Calculated properties

| formula | symmetry | case | method | remark | energy of formation [eV] |
|---|---|---|---|---|---|
| Fe12 Pd3 Pt1 | Im-3m | Pt_{Pd}× defect, supercell size: 32 atoms, reference: pure elements | SevenNet-0 (machine-learned potential) | - | -0.47 |
| Rh3 Ru1 | Pm-3m | V_{Ru}× defect, 32-atom supercell, Rh-rich conditions | HSE06 | doubtful: it includes the strain energy of another functional's geometry | 1.31 |
| Mg5 Ni3 O8 | R-3m | Ni_{Mg}× defect (site 1 of 3), supercell size: 32 atoms, reference: pure elements | vdW-DF-C09 | doubtful: it includes the strain energy of another functional's geometry | 4.54 |
| Au7CuIn2Sb2 | C2/m | neutral Cu interstitial, 24-atom cell, from the pure elements | r²SCAN | doubtful: the cells may differ in a second way, such as a distortion that only some of them made, so their differences needn't come from the stated change | 0.78 |
| Sn2Si4C5Ge | P2 | neutral Ge-on-Sn antisite, 24-atom cell, from the pure elements | MACE-MPA-0 (machine-learned potential) | - | -0.60 |
| As1 Ba2 Bi1 Hg1 | Cc | H_{i}× defect, supercell size: 30 atoms, reference: pure elements | HSE06 | doubtful: it includes the strain energy of another functional's geometry | 0.90 |
| Bi1 Cu1 In4 Se8 | R3m | V_{Se}× defect (next to 1 Cu and 3 In), supercell size: 28 atoms, reference: pure elements | r²SCAN | - | 1.96 |
| Cu1 Ga1 Ir1 Pd1 | F-43m | V_{Ga}× defect, supercell size: 32 atoms, reference: pure elements | HSE06 | doubtful: it includes the strain energy of another functional's geometry | 4.38 |
| Ge1 O8 Ti1 Zr2 | C222 | Ti_{i}× defect, supercell size: 48 atoms, reference: pure elements | r²SCAN+D3(BJ) | - | 0.48 |
| B1 Ga4 In2 P7 | Cm | Ga_{In}× defect (site 1 of 2), supercell size: 28 atoms, reference: pure elements | PBEsol | doubtful: it relaxed to a cell whose proportions differ from the given one's by over 8% | -0.51 |
| Ba2 S2 Se2 Ta1 | I4/mmm | S_{Se}× defect, supercell size: 35 atoms, reference: pure elements | PBEsol | - | -0.20 |
| GeSi7 | R3m | neutral Si vacancy (site 7 of 14), 48-atom cell, Ge-rich | MS-PBEl | doubtful: it includes the strain energy of another functional's geometry | 3.16 |
| C2 Ga1 Sb1 Sc4 | P-6m2 | V_{Sb}× defect, supercell size: 32 atoms, reference: pure elements | HSE06 | doubtful: it includes the strain energy of another functional's geometry | 1.50 |
| Cr1 Pt6 Sb1 | P4/mmm | V_{Sb}× defect, supercell size: 32 atoms, reference: pure elements | HSE06 | doubtful: it includes the strain energy of another functional's geometry | 2.61 |
| C1 N3 V1 W3 | P3m1 | Va_{C}× defect, supercell size: 32 atoms, reference: pure elements | r²SCAN+SOC | - | 2.16 |
| Mg5Pd | P4/mmm | neutral Mg vacancy (site 2 of 3), 24-atom cell, Pd-rich | vdW-DF-cx | doubtful: it includes the strain energy of another functional's geometry | 1.44 |
| Ag3 Pt13 | Amm2 | V_{Pt}× defect (site 6 of 7), 32-atom supercell, Pt-rich conditions | GAM | doubtful: it includes the strain energy of another functional's geometry | 1.06 |
| AuAg6In2 | C2/m | neutral Ag-on-In antisite, 36-atom cell, from the pure elements | HSE06 | doubtful: it includes the strain energy of another functional's geometry | 0.29 |
| Mo1 Ta3 W4 | R3 | W_{Ta}× defect, supercell size: 32 atoms, reference: pure elements | PET-OMat-S (machine-learned potential) | - | 0.26 |
| Cd5 Se4 Te2 Zn1 | Cm | V_{Cd}× defect (site 5 of 5), supercell size: 36 atoms, reference: pure elements | mBEEF | doubtful: it includes the strain energy of another functional's geometry | 3.28 |
| Pb8 S4 Se3 Te1 | P-1 | V_{Se}× defect (site 2 of 2), supercell size: 32 atoms, reference: pure elements | optB86b-vdW | doubtful: it includes the strain energy of another functional's geometry | 2.47 |
| GdNiBi | F-43m | neutral Ni interstitial, 24-atom cell, from the pure elements | MACE-MPA-0 (machine-learned potential) | - | 1.51 |
| AuInSn | Cm | neutral Sn interstitial, 36-atom cell, from the pure elements | PET-OMAD-S (machine-learned potential) | - | 1.41 |
| zinc-blende beryllium polonide | - | Po_{i}× defect, 32-atom supercell, Po-rich conditions | PBEsol | doubtful | 5.87 |
| Bi1 In2 Te1 | R-3m | Bi_{i}× defect, supercell size: 28 atoms, reference: pure elements | OFR2 | doubtful: it includes the strain energy of another functional's geometry | 1.11 |
| VMoF6 | R-3 | neutral Mo vacancy, 32-atom cell, from the pure elements | LDA | doubtful: it includes the strain energy of another functional's geometry | 0.58 |
| Al1 Cu2 Pt4 Ru1 | P4/mmm | V_{Cu}× defect (next to 8 Pt and 4 Ru), supercell size: 32 atoms, reference: pure elements | r²SCAN+D3(BJ) | - | 1.57 |
| B2 K2 Se7 | P-1 | V_{K}× defect, supercell size: 44 atoms, reference: pure elements | PBEsol | - | 3.21 |
| Mo1 Ta3 | Immm | V_{Mo}× defect, 36-atom supercell, Ta-rich conditions | PBEsol | - | 3.00 |
| B2 C2 Mg1 | Pnnm | V_{B}× defect, supercell size: 60 atoms, reference: pure elements | LDA | doubtful: it includes the strain energy of another functional's geometry | 4.86 |
| Sn3 Sr5 | Fmmm | H_{i}× defect, 32-atom supercell, Sn-rich conditions | AM05 | doubtful: it includes the strain energy of another functional's geometry | -0.57 |
| Cr1 Ge1 Mn2 S6 | R3 | Li_{i}× defect, supercell size: 30 atoms, reference: pure elements | MACE-MPA-0 (machine-learned potential) | - | -1.68 |